First-principles data

| compound | symmetry | system | method | remark | result |
|---|---|---|---|---|---|
| ordered Hg0.5Mg0.5Se | P63mc | - | DFT (PBEsol) | - | volume 28 Å³/atom |
| ordered AlAs0.5P0.5 | P-4m2 | - | DFT (r2SCAN) | - | hole mass (harmonic mean over directions) 0.319 m_e |
| Sn2CuAu3Sb2 | P2/m | 1 + 1 superlattice | r2SCAN+rVV10 | doubtful: it includes the strain energy of another functional's geometry | formation energy -0.1 eV/atom |
| HfTaNb2C4 | P-6m2 | 1 + 1 superlattice | DFT (PBE) | - | density 9.070 g/cm³; mean distance to the nearest neighbour 2.161 Å; lattice constant a 3.742 Å; lattice constant c 8.956 Å; mean distance from Ta to its 5 nearest neighbours 2.181 Å; mean distance from Hf to its 5 nearest neighbours 2.203 Å |